Y₂Se (space group P-3m1, trigonal) by r2SCAN+rVV10 → unscreened plasma energy of free electrons 1.62 eV, least unscreened plasma energy over polarisations 1.43 eV, lowest plasmon 11.90 eV, sunlight absorbed by an opaque piece 58 %, daylight through a 10 nm film 42 %, width of hyperbolic range 0.00 eV